Simulation summary

Formula & Space group & Theory & Remark & Hole mass (harmonic mean over directions) [m_e] \\
\hline
BaCaTi2O6 & P4mm & DFT-PBE & doubtful & 1.400 \\